rev-vdW-DF2//r2SCAN+rVV10 predicts that bis(tert-butylimido)bis(dimethylamido)molybdenum adsorbed on clean Ru(0001) surface (1.57 nm² surface unit cell) (remark: this method missed its lab check on desorption) has a molecular adsorption energy (negative if bound) of -3.38 eV.
HSE06-D3(BJ)//r2SCAN+rVV10 gives bis(tert-butylimido)bis(dimethylamido)molybdenum adsorbed on a full inhibitor layer of acetylacetone (enol) (bound by Hacac + NH2* → C5H7O2* + NH3; 3.4 per nm²) on a-Si3N4 with 4.3 NH2/nm² and 4.3 NH/nm² (1.16 nm² surface unit cell) (remark: not checked against measurements; crowded by its periodic images; one patch of a glass that a learned potential made; the slab has a lower form) a molecular adsorption energy (negative if bound) of -0.89 eV.
optB88-vdW//r2SCAN+rVV10 predicts that B2H6 adsorbed on amorphous SiO2 surface bearing 4.1 OH groups per nm² (1.45 nm² surface unit cell) (remark: not checked against measurements; one patch of a glass that a learned potential made; the slab has a lower form) has a molecular adsorption energy (negative if bound) of -0.52 eV.
r2SCAN+rVV10 predicts that HfCl4 adsorbed on a full inhibitor layer of ethanol (bound by EtOH → C2H5O* + ½ H2; 6.7 per nm²) on clean W(110) surface (1.48 nm² surface unit cell) (remark: not checked against measurements) has a molecular adsorption energy (negative if bound) of -0.42 eV.